DFT results

r2SCAN meta-GGA gives zinc-blende Si$_{0.5}$Ge$_{0.5}$ a volume per atom of 21.4 A^3/atom.

r2SCAN meta-GGA gives Ir1 Ni1 Ru2 Si8 (#10) a mean separation ⟨d⟩ between ruthenium and its 8 closest neighbors of 2.431 Å.

DFT (PBE) predicts that WMoN2 (Pmm2) has a N(E) within ~0.4 eV of E$_{F}$ of 0.540 states/eV per atom.

DFT (PBEsol) predicts that Al3 Ni1 Pt1 Ru1 (#12) has a volume per atom of 13.1 A^3/atom.